Simulation summary

Crystal & System & Method & Remark & Total electron-impact ionization cross section at 100 eV [Å²] & Total electron-impact ionization cross section at 200 eV [Å²] & Total electron-impact ionization cross section at 500 eV [Å²] & Total electron-impact ionization cross section at 1000 eV [Å²] \\
\hline
gaseous NH2OH & name: hydroxylamine & binary-encounter-Bethe (BEB) theory on G0W0 levels//ωB97X-D3(BJ) & not checked against measurements & 4.83 & 4.07 & 2.50 & 1.54 \\
gaseous [ZnCl2]2 & name: zinc dichloride dimer & binary-encounter-Bethe (BEB) theory on G0W0 levels//ωB97X-D3(BJ) & not checked against measurements & 17.6 & 14.6 & 9.23 & 5.85 \\
gaseous GaCl2(NSi2H6) & name: dichloro(disilylamido)gallium & binary-encounter-Bethe (BEB) theory on G0W0 levels//ωB97X-D3(BJ) & not checked against measurements & 18.6 & 14.6 & 8.61 & 5.28 \\
gaseous InEtCl2 & name: dichloro(ethyl)indium & binary-encounter-Bethe (BEB) theory on G0W0 levels//ωB97X-D3(BJ) & not checked against measurements & 16.3 & 13.0 & 7.68 & 4.68 \\
gaseous WF5(NEt2) & name: (diethylamido)pentafluorotungsten & binary-encounter-Bethe (BEB) theory on G0W0 levels//ωB97X-D3(BJ) & not checked against measurements & 22.7 & 19.6 & 12.3 & 7.67 \\
gaseous SiMe3(hfac) & name: (hexafluoroacetylacetonato)trimethylsilane & binary-encounter-Bethe (BEB) theory on G0W0 levels//ωB97X-D3(BJ) & not checked against measurements & 29.8 & 25.5 & 15.9 & 9.93 \\
gaseous MgCl(OSiMe3) & name: chloro(trimethylsiloxo)magnesium & binary-encounter-Bethe (BEB) theory on G0W0 levels//ωB97X-D3(BJ) & not checked against measurements & 19.9 & 15.4 & 8.87 & 5.33 \\
gaseous SnH2Me2 & name: dihydridodimethyltin & binary-encounter-Bethe (BEB) theory on G0W0 levels//ωB97X-D3(BJ) & not checked against measurements & 10.8 & 8.17 & 4.60 & 2.74 \\